Computed values

hexagonal potassium silver gold oxide K6AgAuO2 in P-6m2, no. 187
functional: SevenNet-0 (machine-learned potential)
remark: without LO-TO splitting
ω_max(Γ): 343 cm^-1